We ran r2SCAN+rVV10 on the (100) facet of cubic Bi$_{3}$Sr (No. 221) (SrBi-terminated, with 2 Bi beneath and, on the other side, terminated by 2 Bi, with SrBi beneath) and found that its mean specific surface energy is 0.64 J/m^2 and its mean tensile surface stress averaged over in-plane directions is 1.3 N/m.